Computed values

* α-quartz silica, defect pair of an interstitial K atom and a Zr atom occupying a Si lattice site, charge 0, spin 1/2, about C1 symmetry, nucleus: K with 8 O at 2.43 to 3.04 Å, part of the defect, 3.22 Å from the atom with the most spin: DD-PBE0 on HSE06 geometries (remark: this charge is never the stable one; the isotropic part lacks core polarization) isotropic ³⁹K hyperfine coupling a 3.45 MHz, axial ³⁹K hyperfine coupling b (A∥ = a + 2b) 0.25 MHz